Calculated properties

Crystal  Case  Theory  Remark  Result
OH⁻-mediated Si–N bond breaking in the Si(NH2)2(OH)-NHSiH3 cluster model of silicon nitride in water  2 additional explicit H₂O, etchant at 1 mol L⁻¹, associative reaction path  ωB97M-V/C-PCM//B3LYP-D4  this method missed its lab check  Gibbs free energy of association of the separated reactants into the reactant complex at 25 °C -6.6 kJ mol⁻¹; free energy of TS1 (Si–O formation with H transfer) relative to the isolated reactants at 25 °C 49.2 kJ mol⁻¹; Gibbs free energy of the intermediate (adduct) relative to the separated reactants at 25 °C 11.8 kJ mol⁻¹; ΔG(TS2, Si–N cleavage + 2 H transfers) vs. separated reactants at 25 °C 50.2 kJ mol⁻¹; Gibbs free energy of the product complex relative to the separated reactants at 25 °C -34.6 kJ mol⁻¹
NH3-assisted Si-Ge hydrolysis step in aqueous etching of SiGe (modeled by the Si(OH)3-GeH3 cluster)  3 additional explicit H₂O, etchant at 1 mol L⁻¹, associative reaction path  r2SCAN-D4/SMD//B3LYP-D4  this method missed its lab check  Gibbs free energy of association of the separated reactants into the reactant complex at 25 °C 1.9 kJ mol⁻¹; Gibbs free energy of the first transition state (Si-O bond formation) relative to the separated reactants at 25 °C 57.0 kJ mol⁻¹; ΔG of the first intermediate (adduct) vs. separated reactants at 25 °C 46.6 kJ mol⁻¹; Gibbs free energy of the second intermediate (adduct) relative to the separated reactants at 25 °C 37.0 kJ mol⁻¹; Gibbs energy at 25 °C of the third reaction intermediate (bond broken, new group bonded to the center) minus that of the separated reactants -10.6 kJ mol⁻¹; ΔG‡ of TS4 (H transfer) measured from the separated reactants at 25 °C -8.6 kJ mol⁻¹
aqueous reaction GeF3-OSi(OH)3 + F⁻ (Ge–O cleavage, Ge silicate cluster model)  3 additional explicit H₂O, etchant at 1 mol L⁻¹, associative reaction path  ωB97M-V/SMD//B3LYP-D4  this method missed its lab check  Gibbs free energy of association of the separated reactants into the reactant complex at 25 °C 12.8 kJ mol⁻¹; ΔG of the first intermediate (adduct) vs. separated reactants at 25 °C -78.6 kJ mol⁻¹; ΔG_TS2 relative to the free reactants (Ge-O bond forming, T = 25 °C) -60.6 kJ mol⁻¹; Gibbs free energy of the second intermediate (adduct) relative to the separated reactants at 25 °C -92.8 kJ mol⁻¹; Gibbs energy ΔG of transition state 3 (involving 2 hydrogen transfers) at 25 °C referenced to the reactants at infinite separation -57.8 kJ mol⁻¹; ΔG(INT3, adduct) vs. separated reactants at 25 °C -72.6 kJ mol⁻¹
the aqueous oxidation of the Si-Si bond of SiH-Si at a corner of a ten-atom cage cut from silicon and capped with H, as on a (111) face (a cluster model of silicon) by H2O2 with HF  3 further explicit waters, etchant at 1 mol/L, its parts already together, one-step oxidation  ωB97M-V/C-PCM//B3LYP-D4  this method missed its lab check  Gibbs free energy of association of the separated reactants into the reactant complex at 25 °C 30.0 kJ mol⁻¹; transition-state Gibbs free energy relative to separated reactants, formation of 2 Si-O bonds with Si-Si and O-O cleavage and 4 H transfers at 25 °C 146.5 kJ mol⁻¹; Gibbs free energy of the product complex relative to the separated reactants at 25 °C -444.9 kJ mol⁻¹
oxidation of the Si-Sn bond in the SiGeSn cluster model SiH3-SnH3 by aqueous peracetic acid  reactants plus 3 explicit H2O, etchant conc. 1 M, multistep oxidative route  ωB97M-V/SMD//B3LYP-D4  this method missed its lab check  Gibbs free energy of association of the separated reactants into the reactant complex at 25 °C 23.8 kJ mol⁻¹; Gibbs free energy of the intermediate (adduct) relative to the separated reactants at 25 °C 83.7 kJ mol⁻¹; Gibbs free energy of TS2 (Sn–O bond formation, Si–Sn and O–O bond cleavage, H transfer) relative to the separated reactants at 25 °C 101.6 kJ mol⁻¹; Gibbs free energy of the product complex relative to the separated reactants at 25 °C -406.1 kJ mol⁻¹
Ge(OH)3-GeH3 germanium cluster model with its Ge-Ge bond oxidized by H2O2 and F⁻ in aqueous solution  +3 explicit H2O, [preassociated etchant] = 1 M, stepwise oxidation  PBE0-D3(BJ)/SMD//B3LYP-D4  this method missed its lab check  Gibbs free energy of association of the separated reactants into the reactant complex at 25 °C 7.1 kJ mol⁻¹; free energy of TS1 (Ge–O formation with H transfer) relative to the isolated reactants at 25 °C 50.5 kJ mol⁻¹; Gibbs free energy of the intermediate (adduct) relative to the separated reactants at 25 °C 49.4 kJ mol⁻¹; Gibbs free energy of TS2 (Ge–O bond formation, Ge–Ge and O–O bond cleavage, 2 H transfers) relative to the separated reactants at 25 °C 98.9 kJ mol⁻¹; Gibbs free energy of the product complex relative to the separated reactants at 25 °C -343.1 kJ mol⁻¹
Ge–Si bond cleavage in Ge(SiH3)(OH)2-SiH3 (a cluster model of SiGe) by HF in aqueous solution  direct path (no adduct), 1 extra explicit water, 1 M etchant  ωB97M-V/C-PCM//B3LYP-D4  this method missed its lab check  Gibbs free energy of association of the separated reactants into the reactant complex at 25 °C 18.3 kJ mol⁻¹; free-energy barrier from the separated reactants for Ge–F bond formation and Ge–Si bond cleavage with hydrogen transfer at 25 °C 194.1 kJ mol⁻¹; Gibbs free energy of the product complex relative to the separated reactants at 25 °C -25.8 kJ mol⁻¹
aqueous HF2⁻ etch step that cleaves the Si-H bond of SiH(NH2)2-H (a cluster representing H-rich nitride or polysilazane)  3 additional explicit H₂O, etchant at 1 mol L⁻¹, associative reaction path  r2SCAN-D4/SMD//B3LYP-D4  this method missed its lab check  Gibbs free energy of association of the separated reactants into the reactant complex at 25 °C 18.3 kJ mol⁻¹; Gibbs free energy of the first transition state (Si-F bond formation) relative to the separated reactants at 25 °C 26.3 kJ mol⁻¹; ΔG of the first intermediate (adduct) vs. separated reactants at 25 °C -31.0 kJ mol⁻¹; Gibbs free energy change from the free reactants to the second transition state (formation of the Si–O bond and 2 hydrogen transfers) at 25 °C 22.1 kJ mol⁻¹; Gibbs free energy of the second intermediate (adduct) relative to the separated reactants at 25 °C -52.7 kJ mol⁻¹; ΔG(TS3, Si–H cleavage) vs. separated reactants at 25 °C 30.4 kJ mol⁻¹
H2SO4-facilitated splitting of the Si–N linkage of Si(NHSiH3)2(OH)-NHSiH3 (a molecular model of silicon nitride) by water in aqueous media  3 additional explicit water molecules, 1 M preassociated etchant, associative pathway  LC-ωPBE-D3(BJ)/SMD//B3LYP-D4  this method missed its lab check  Gibbs free energy of association of the separated reactants into the reactant complex at 25 °C 8.2 kJ mol⁻¹
aqueous reaction Hf(OSiH3)2(OH)-OSiH3 + F⁻ (Hf–O cleavage, Hf silicate cluster model)  3 additional explicit water molecules, 1 M etchant, pathway in which the metal first binds the incoming group  ωB97M-V/SMD//B3LYP-D4  this method missed its lab check; includes the metal's uptake of water; the metal may hold too few waters; forms with a further bridge, which can be much lower, were left out  Gibbs free energy of association of the separated reactants into the reactant complex at 25 °C -38.0 kJ mol⁻¹; Gibbs free energy of the first transition state (Hf-F bond formation) relative to the separated reactants at 25 °C -4.0 kJ mol⁻¹; G(first intermediate) − G(separated reactants) at 25 °C (intermediate with the bond intact and a new non-water group on the metal) -72.9 kJ mol⁻¹; free energy of the second transition state (2 hydrogen transfers) with respect to the isolated reactants at 25 °C -32.3 kJ mol⁻¹; Gibbs energy of the 2nd intermediate with respect to the infinitely separated reactants at 25 °C (bond retained, new group other than water coordinated to the metal) -42.3 kJ mol⁻¹; ΔG(TS3, Hf–O cleavage) vs. separated reactants at 25 °C -9.4 kJ mol⁻¹
Si–N bond cleavage by H3PO4 together with H3O⁺ in the silicon nitride cluster model Si(NH2)2(OH)-NHSiH3 in aqueous solution  3 additional explicit water molecules, 1 M preassociated etchant, associative pathway  r2SCAN-D4/SMD//B3LYP-D4  this method missed its lab check  Gibbs free energy of association of the separated reactants into the reactant complex at 25 °C -29.7 kJ mol⁻¹; Gibbs free energy of the first transition state (Si-O bond formation) relative to the separated reactants at 25 °C -25.3 kJ mol⁻¹; ΔG of the first intermediate (adduct) vs. separated reactants at 25 °C -90.5 kJ mol⁻¹; Gibbs free energy change from the isolated reactants to the second transition state (hydrogen transfer) at 25 °C -50.8 kJ mol⁻¹; Gibbs free energy of the second intermediate (adduct) relative to the separated reactants at 25 °C -63.0 kJ mol⁻¹; Gibbs free energy change at 25 °C from the isolated reactants to the third transition state (transfer of hydrogen) -55.5 kJ mol⁻¹
Ge–Sn bond oxidation in GeH2(OH)-SnH3 (GeSn cluster model) by aqueous H2O2  reactants plus 3 explicit H2O, etchant conc. 1 M, multistep oxidative route  LC-ωPBE-D3(BJ)/SMD//B3LYP-D4  this method missed its lab check  Gibbs free energy of association of the separated reactants into the reactant complex at 25 °C 24.2 kJ mol⁻¹; Gibbs free energy of the first transition state (Ge-O bond formation and 2 H transfers) relative to the separated reactants at 25 °C 93.9 kJ mol⁻¹; Gibbs free energy of the intermediate (adduct) relative to the separated reactants at 25 °C 92.0 kJ mol⁻¹; Gibbs free energy change from the free reactants to the second transition state (Sn–O bond forms as the Ge–Sn and O–O bonds break) at 25 °C 146.0 kJ mol⁻¹; Gibbs free energy of the product complex relative to the separated reactants at 25 °C -343.3 kJ mol⁻¹
aqueous reaction of water with the GaN model cluster GaF2(H2O)-NHGa(OH)2(H2O) that breaks the Ga–N bond  hydrolytic cleavage in neat water with 3 additional explicit waters  PBE0-D3(BJ)/SMD//B3LYP-D4  this method missed its lab check; includes the metal's uptake of water; the metal may hold too few waters; forms with a further bridge, which can be much lower, were left out  Gibbs free energy of association of the separated reactants into the reactant complex at 25 °C -9.5 kJ mol⁻¹; ΔG‡ (Ga–N cleavage, 25 °C, vs. separated reactants) 45.2 kJ mol⁻¹; Gibbs free energy of the product complex relative to the separated reactants at 25 °C -27.2 kJ mol⁻¹
solution-phase (aqueous) cleavage of Ge-O in GeH3-OH by the OH⁻ ion  3 additional explicit H₂O, etchant at 1 mol L⁻¹, associative reaction path  ωB97M-V/C-PCM//B3LYP-D4  this method missed its lab check  Gibbs free energy of association of the separated reactants into the reactant complex at 25 °C 5.7 kJ mol⁻¹; free energy of TS1 (Ge–O formation with H transfer) relative to the isolated reactants at 25 °C 32.1 kJ mol⁻¹; Gibbs free energy of the intermediate (adduct) relative to the separated reactants at 25 °C 21.8 kJ mol⁻¹; ΔG(separated reactants → TS2) for Ge–O bond cleavage with transfer of hydrogen at 25 °C 32.2 kJ mol⁻¹; Gibbs free energy of the product complex relative to the separated reactants at 25 °C 4.2 kJ mol⁻¹
hydrolytic cleavage of the niobium–oxygen bond of the Nb2O5 model compound NbO(OH)2-ONbO(OH)2 by H3O⁺ in aqueous acid  hydrolytic pathway, 1 M etchant, 3 added explicit waters  r2SCAN-D4/SMD//B3LYP-D4  this method missed its lab check; includes the metal's uptake of water; the metal may hold too few waters; forms with a further bridge, which can be much lower, were left out  Gibbs free energy of association of the separated reactants into the reactant complex at 25 °C -20.7 kJ mol⁻¹; ΔG‡ (Nb–O cleavage, 25 °C, vs. separated reactants) 7.9 kJ mol⁻¹; Gibbs free energy of the product complex relative to the separated reactants at 25 °C 0.0 kJ mol⁻¹
the aqueous cleavage of the Si-N bond of Si(OH)3-NHSiH3 (a cluster model of silicon nitride) by HF2⁻  no further explicit waters, etchant at 1 mol/L, associative path  r2SCAN-D4/SMD//B3LYP-D4  this method missed its lab check; with so few waters the separated reactants lie too high, so the etchant seems too reactive  Gibbs free energy of association of the separated reactants into the reactant complex at 25 °C -12.3 kJ mol⁻¹; Gibbs free energy of the first transition state (Si-F bond formation) relative to the separated reactants at 25 °C 23.0 kJ mol⁻¹; ΔG of the first intermediate (adduct) vs. separated reactants at 25 °C 6.2 kJ mol⁻¹; Gibbs free energy change from the isolated reactants to the second transition state (hydrogen transfer) at 25 °C 28.9 kJ mol⁻¹; Gibbs free energy of the second intermediate (adduct) relative to the separated reactants at 25 °C 0.0 kJ mol⁻¹; ΔG(TS3, Si–N cleavage) vs. separated reactants at 25 °C 1.2 kJ mol⁻¹